Calculated properties

(100)-oriented monoclinic EuSnF7 surface (P21), slab thickness = 11.8 Å by r²SCAN => γ_surf 0.8 J/m2
(11-20)-oriented hexagonal SrPtSb surface (P-6m2), slab thickness = 6.8 Å by PBEsol => calculated band gap Eg 0.0 eV